Computed values

HSE06 (relaxed in HSE06) + transition-state theory with r2SCAN prefactors predicts that oxygen vacancy in amorphous InGaZnO4 (cooling rate 270 K/ps) (independent structural model 5 with 168 atoms) (remark: a learned potential made the glass; not checked against measurements; corrected for the glass's own relaxation; a lower path may be missing) has a log10 of the defect diffusion coefficient in cm²/s at 100 °C, with the Fermi level at the CBM and trapping at charge 0 of -22.4, a log10 of the defect diffusion coefficient in cm²/s at 200 °C, with the Fermi level at the CBM and trapping at charge 0 of -18.1, a log10 of the defect diffusion coefficient in cm²/s at 300 °C, with the Fermi level at the CBM and trapping at charge 0 of -15.4 and a log10 of the defect diffusion coefficient in cm²/s at 400 °C, with the Fermi level at the CBM and trapping at charge 0 of -13.5.